First-principles data

A (001) slab of Rb5H4Cl (space group I4/mmm) (thickness t = 12.4 Å) was studied in GGA-PBE, where its z_max − z_min of the slab's atomic positions equals 9.884 angstrom and its minimum atomic pair distance r_min equals 2.848 angstrom.

NaK3Se2 (space group P-4m2) was studied in SevenNet-l3i5+D3(BJ) (machine-learned potential), where its ΔE_f equals -1.1 eV/atom.

Al4BSb3As2 (space group Cm) was studied in GGA-PBEsol, where its calculated density equals 4.340 g cm⁻³, its average distance from each atom to its closest neighbor equals 2.384 angstrom, its lattice parameter a equals 21.24 angstrom, its b-axis lattice constant equals 4.069 angstrom, its unit-cell parameter c equals 5.827 angstrom and its conventional unit-cell parameter β equals 105.6 deg.

A (100) slab of NiFeYSi2 (space group I-4m2) (thickness t = 5.8 Å) was studied in RPBE (remark: doubtful), where its electronic density of states near the Fermi level (within about 0.2 eV) equals 0.851 states/eV per atom.

ZrPtSi2 (space group Pmn21) was studied in PET-MAD-S 1.6 (machine-learned potential), where its B_0 equals 145 GPa.

A (001) slab of FeSi-type CoSi (thickness t = 11.1 Å) was studied in optB86b-vdW, where its E_vac − E_F equals 4.7 eV. Measurements on CoSi (P213) find a work function of 4.87 eV (polycrystal).

Within DFT-LDA, a silver dopant on a silicon site in TiSiO4 (space group P321) (1 out of 6) is found to have a total magnetic moment per cell of 3 μB and a maximum spin magnetic moment on a single atom of 0.782 μB.

A neutral vacancy on the nitrogen sublattice (next to 2 Si) in Sn3Si3N8 (space group P-6) (28-atom simulation cell, with respect to the elemental phases) was studied in r²SCAN (remark: doubtful: the cell's symmetry or starting geometry may have kept it from a lower structure), where its formation energy E_f equals 3.3 eV.

TaZrC2 (space group R-3m) was studied in GGA-PBEsol, where its electronic density of states near the Fermi level (within about 0.4 eV) equals 0.281 states/eV per atom.

A (0001) slab of Ru3Mo (space group P63/mmc) (thickness t = 12.9 Å) was studied in DFT-LDA, where its electronic density of states near the Fermi level (within about 0.2 eV) equals 0.939 states/eV per atom.

Within EAM (force field), the (010) surface of FeCo2Pt3 (space group C2/m) (5.7 Å film) is found to have a surface energy per unit area of 2.6 J/m2.

TiHf2CN2 (space group Imm2) was studied in WC (remark: doubtful: it includes the strain energy of another functional's geometry), where its ΔE_f equals -1.8 eV/atom.